Calculated properties

| Crystal | Case | Functional | Restoring force on N at 5.23 fs [eV/Å] | Restoring force on N at 11.66 fs [eV/Å] | Restoring force on N at 19.66 fs [eV/Å] | Restoring force on N at 29.15 fs [eV/Å] | Restoring force on N at 39.94 fs [eV/Å] | Restoring force on N at 53.88 fs [eV/Å] |
|---|---|---|---|---|---|---|---|---|
| (110)-oriented molybdenum with 14.3 × 10¹⁴ nitrogen atoms/cm² added to its bare surface | recoil ejection of N from the surface, 0.84 nm² slab at 0 K, outermost N with 2 bonds to substrate Mo, launched at 8.372 eV along the outward normal, single run | r²SCAN molecular dynamics | 5.87 | 3.45 | 2.04 | 1.27 | 0.79 | 0.42 |